BiGe2S5Sb (#8), -1% uniaxial strain along [001] / PET-OMat-S (machine-learned potential) / V/N: 25.4 A^3/atom
GeHfMg2O6 (#146) / r2SCAN (remark: doubtful) / hole effective mass (harmonic mean over directions): 1.668 mₑ
beta-Ga2O3 / HSE06@PBE / theoretical energy band gap: 4.02 eV; vs measured: band gap = 4.8 eV (approximate)
Pd-Pt-Ni compound PdPtNi6 (#123), +1.12% shear strain between [001] and [110] / PBEsol / magnetic moment: 0.61 μ_B/atom
niobium phosphide NbP (#109) / PBEsol / V/N: 15.5 A^3/atom
CoGe2Ni3Si2 (#6), +1.5% uniaxial strain along [001] / PBEsol / theoretical energy band gap: 0.00 eV
barium lanthanum niobium selenide Ba2LaNbSe6 (#12) / PBE / hole effective mass (harmonic mean over directions): 1.219 mₑ
hafnium zirconium tantalum selenide HfZrTa2Se8 (#10) / rev-vdW-DF2 / electronic DOS in a window of about ±0.4 eV centered on the Fermi energy: 0.404 states/eV per atom
silver copper tin antimonide Ag6Cu6Sn3Sb (#25), -4.5% biaxial strain in the (001) plane / PBEsol (remark: doubtful) / electronic DOS in a window of about ±0.4 eV centered on the Fermi energy: 0.255 states/eV per atom / energy relative to the unstrained structure: 21.33 meV/atom
tungsten molybdenum rhenium sulfide WMo2ReS8 (#156), +1.5% biaxial strain in the (0001) plane / PBE+D3(BJ) / electronic DOS in a window of about ±0.4 eV centered on the Fermi energy: 0.268 states/eV per atom / spin polarization P close to the Fermi level: 16.17 % / maximum site-projected spin moment: 0.353 μ_B / energy relative to the unstrained structure: 3.911 meV/atom / direction-averaged in-plane stress σ_ip (positive for tension): 2.942 GPa
ordered InP0.5As0.5 (#160) / rSCAN / ΔE_f: -0.37 eV/atom
Ti2PtCu (P4/mmm) / SevenNet-l3i5 (machine-learned potential) (remark: without LO-TO splitting) / top zone-centre optical mode: 273 cm-1
cesium sodium scandium fluoride Cs2NaScF6 (#225) / LDA / V/N: 15.8 A^3/atom
cobalt palladium silicide CoPdSi (#216) / SCAN / theoretical energy band gap: 0.00 eV
CuAu-ordered Ga0.5Al0.5As (#115), -1.5% biaxial strain in the (001) plane, other dimensions held / PBE / hole effective mass (harmonic mean over directions): 0.153 mₑ / energy relative to the unstrained structure: 5.273 meV/atom / direction-averaged in-plane stress σ_ip (positive for tension): -2.374 GPa
scandium indium gallium nitride ScIn3Ga2N6 (#8), on the lattice of ScIn3Al2N6 / BLYP / theoretical energy band gap: 0.99 eV
iridium cobalt silicide IrCo2Si6 (#71) / PBE / electronic DOS in a window of about ±0.2 eV centered on the Fermi energy: 0.363 states/eV per atom
gahnite (Al2O4Zn) / r2SCAN (remark: doubtful) / hole effective mass (harmonic mean over directions): 0.937 mₑ
2H-AgInO2 (P63/mmc) / HSE06@PBE / theoretical energy band gap: 1.41 eV; vs measured: AgInO2 (R-3m): band gap = 2.0 eV
Ba2CaO6Te (#87) / PW91 / theoretical smallest direct gap: 3.095 eV
Ni2SeTe (P-6m2) / revPBE / electronic DOS in a window of about ±0.2 eV centered on the Fermi energy: 0.659 states/eV per atom / average electron speed at the Fermi level: 4.129 10⁵ m/s
lead tin titanium oxide Pb2SnTiO6 (#99), -2% biaxial strain in the (001) plane / HSEsol / theoretical smallest direct gap: 3.289 eV
ordered Mg0.75Cd0.25F2 (#47) / SevenNet-l3i5+D3(BJ) (machine-learned potential) / lowest q = 0 optical phonon frequency ν_opt (minus sign if imaginary): 17.01 cm-1
gadolinium gallium oxide GdGa3O6 (#8), +1.2% biaxial strain in the (001) plane / PBE / first-shell O bond distance (max.): 2.326 Å / ε_zz (z normal to the (001) plane): -0.685 %